{"compound": "a 4-atom Mg cluster on Rh(111)", "system": "unreacted with the surface", "method": "DFT-PBEsol", "remark": "the same calculation in r2SCAN+rVV10 missed its lab check", "energy of the heaped or upright form relative to the flat-lying form [eV]": 1.86}
{"compound": "the reaction SiCl4* → SiCl3* + Cl* on Ni/Si-terminated NiSi(111) precovered with 1.9 Me-amd per nm²", "system": "1.54 nm² cell, Me-amd: N,N'-dimethylacetamidinate", "method": "optB88-vdW//rev-vdW-DF2", "remark": "the same calculation in rev-vdW-DF2 missed its lab check on clean surfaces' barriers; the search may have missed a lower arrangement of the layer; the saddle is mainly another motion than the bond's breaking; the clean surface's cell may differ in width", "difference in gas-referenced transition-state energy between the covered and clean surfaces (covered − clean) [eV]": -0.16}